First-principles data

When solute Bi atoms in nickel monoaluminide [Pm-3m] (Δμ_i ≤ 0 and vacancy E_f ≥ 0 as the only bounds on the rich limits, no limits from other compounds) is calculated with RPBE on r2SCAN geometries (remark: the same calculation in r2SCAN missed its lab check; may not be converged with the cell's size; this route is in doubt), the activation energy for Ni-vacancy-mediated diffusion at equilibrium under Ni-rich conditions, referenced to the most stable site is 5.58 eV and the activation energy for Ni-vacancy-mediated diffusion at equilibrium under Al-rich conditions, referenced to the most stable site is 2.46 eV.
When solute Cd atoms in dinickel silicide [Pnma] (Δμ_i ≤ 0 and vacancy E_f ≥ 0 as the only bounds on the rich limits, no limits from other compounds) is calculated with optB86b-vdW on r2SCAN geometries (remark: the same calculation in r2SCAN missed its lab check), the activation energy for Ni-vacancy-mediated diffusion at equilibrium under Ni-rich conditions, referenced to the most stable site is 4.31 eV and the activation energy for Ni-vacancy-mediated diffusion at equilibrium under Si-rich conditions, referenced to the most stable site is 1.36 eV.
When solute V atoms in Al3Ni2 [P-3m1] (Δμ_i ≤ 0 and vacancy E_f ≥ 0 as the only bounds on the rich limits, no limits from other compounds) is calculated with optB86b-vdW on r2SCAN geometries (remark: the same calculation in r2SCAN missed its lab check; this route is in doubt), the activation energy for Ni-vacancy-mediated diffusion at equilibrium under Ni-rich conditions, referenced to the most stable site is 5.81 eV, the activation energy for Al-vacancy-mediated diffusion at equilibrium under Ni-rich conditions, referenced to the most stable site is 2.53 eV, the activation energy for Ni-vacancy-mediated diffusion at equilibrium under Al-rich conditions, referenced to the most stable site is 2.01 eV and the activation energy for Al-vacancy-mediated diffusion at equilibrium under Al-rich conditions, referenced to the most stable site is 3.88 eV.